- Rh(111) with one Rh atom 4.3 Å below the surface replaced by As: rev-vdW-DF2 vertical position of As above the clean surface's outermost atoms -4.35 Å, deviation of the arsenic atom from the regular lattice position 0.01 Å, nearest-neighbor As–Rh distance 2.69 Å, As Bader charge 0.20 e, largest shift in a host atom's position 0.04 Å
- one As atom in Mo(100) (substitutional site, top surface layer): rev-vdW-DF2 (remark: run without spin, though it may be magnetic; metastable, as the impurity lies lower away from the site) vertical position of As above the clean surface's outermost atoms 0.02 Å, deviation of the arsenic atom from the regular lattice position 0.19 Å, nearest-neighbor As–Mo distance 2.68 Å, As Bader charge -0.66 e, largest shift in a host atom's position 0.26 Å
- As_Co in CoSi(100) (Co/Si-terminated, site depth 0.9 Å), off-site relaxation of As: rev-vdW-DF2 vertical position of As above the clean surface's outermost atoms 1.03 Å, deviation of the arsenic atom from the regular lattice position 1.91 Å, nearest-neighbor As–Si distance 2.43 Å, nearest-neighbor As–Co distance 2.54 Å, As Bader charge -0.24 e, largest shift in a host atom's position 0.22 Å
- one As atom filling a single Si vacancy 0.3 Å beneath the Ni/Si-terminated (111) facet of NiSi, indexed with b < a < c: rev-vdW-DF2 vertical position of As above the clean surface's outermost atoms -0.03 Å, deviation of the arsenic atom from the regular lattice position 0.26 Å, nearest-neighbor As–Ni distance 2.31 Å, nearest-neighbor As–Si distance 2.65 Å, As Bader charge -0.13 e, largest shift in a host atom's position 0.09 Å
- As in place of one Co atom in the top plane of the ferromagnetic Co(0001) surface: rev-vdW-DF2 vertical position of As above the clean surface's outermost atoms 0.26 Å, deviation of the arsenic atom from the regular lattice position 0.26 Å, nearest-neighbor As–Co distance 2.52 Å, As Bader charge -0.34 e, change in the slab's magnetic moment -2.2 μB, largest shift in a host atom's position 0.04 Å
- one As atom replacing one Si atom 1.9 Å under the Si-terminated (011) face of PtSi, indexed with b < a < c: rev-vdW-DF2 (remark: metastable, as the impurity lies lower away from the site) vertical position of As above the clean surface's outermost atoms -1.85 Å, deviation of the arsenic atom from the regular lattice position 0.06 Å, nearest-neighbor As–Pt distance 2.51 Å, nearest-neighbor As–Si distance 2.86 Å, As Bader charge 0.25 e, largest shift in a host atom's position 0.15 Å